the barium tin oxide Ba3Sn2O7 in Cmmm was studied in r2SCAN, where its a equals 4.161 angstrom, its b-axis length equals 22.31 angstrom, its c lattice constant equals 4.072 angstrom, its mass density equals 6.690 g/cm^3, its mean nearest-neighbour distance equals 2.252 angstrom and its shortest bond length from Ba to its first coordination sphere equals 2.818 angstrom.
the yttrium titanium fluoride YTiF6 in Fm-3m was studied in r2SCAN, where its a equals 8.278 angstrom, its mass density equals 2.936 g/cm^3 and its mean nearest-neighbour distance equals 1.991 angstrom.